DFT results

| compound | symmetry | case | method | result | measured |
|---|---|---|---|---|---|
| CoS | Fm-3m, cubic | - | DFT-r2SCAN | mass density 4.65 g/cm^3; energy relative to competing phases 96 meV atom⁻¹; atomization energy per atom 4.22 eV per atom; N(E_F) 0.53 per eV per atom | CoS (P63/mmc): cohesive energy 4.1 eV per atom; CoS (phase not stated): density 5.45 g/cm³ (described as amorphous powder) |
| Sr3WN4 | P-421c, tetragonal | - | DFT-PBE | mass density 5.88 g/cm^3; energy relative to competing phases 69 meV atom⁻¹; atomization energy per atom 5.13 eV per atom | - |
| RaHfN2 | P4/nmm, tetragonal | - | DFT-r2SCAN | mass density 9.58 g/cm^3; energy relative to competing phases -124 meV atom⁻¹; atomization energy per atom 5.81 eV per atom | - |
| CaSnS2 | R-3m, rhombohedral | - | vdW-DF-cx | formation energy from the elements -1.34 eV per atom | - |
| MgFeBeH6 | I-4 | - | DFT-r2SCAN | total magnetic moment per atom 0.00 Bohr magnetons per atom | - |
| CuFe2O4 | Cm, monoclinic | - | DFT-r2SCAN | energy relative to competing phases 70 meV atom⁻¹; N(E_F) 0.11 per eV per atom | - |
| HoO(OH) | Pmn21, orthorhombic | - | a learned potential, harmonic, on a structure that the potential relaxed and DFT didn't | wavenumber of the lowest-lying q = 0 optical phonon computed with an ML potential (negative for an unstable mode) 87 cm⁻¹; MLIP highest zone-center phonon frequency without the non-analytical correction 3751 cm⁻¹; lowest cell-doubling zone-boundary phonon frequency (MLIP, imaginary modes shown as negative) 45 cm⁻¹; largest imaginary phonon frequency from a machine-learning potential (given as negative, 0 if none) 0 cm⁻¹; phonon ω_max (MLIP) 3752 cm⁻¹; average phonon frequency from a machine-learning interatomic potential 649 cm⁻¹ | - |
| Li3YBi2 | I-42d | - | DFT-r2SCAN | total magnetic moment per atom 0.00 Bohr magnetons per atom | - |
| KMnCrSe2 | P42/mmc, tetragonal | - | DFT-r2SCAN | total magnetic moment per atom 0.00 Bohr magnetons per atom | - |
| rutile-type NiF2 | - | - | DFT-PBE | mass density 4.66 g/cm^3; energy relative to competing phases -298 meV atom⁻¹; atomization energy per atom 4.07 eV per atom | density 4.72 g/cm³ (pycnometry in benzene), cohesive energy 4.26 eV per atom (heats of formation) |
| Na8Se3S | I4/mmm, tetragonal | - | DFT-r2SCAN | total magnetic moment per atom 0.00 Bohr magnetons per atom | - |
| NbIr2B2 | Cc, monoclinic | spin-restricted | DFT-PBE | mass density 14.17 g/cm^3; atomization energy per atom 7.33 eV per atom; N(E_F) 0.41 per eV per atom | - |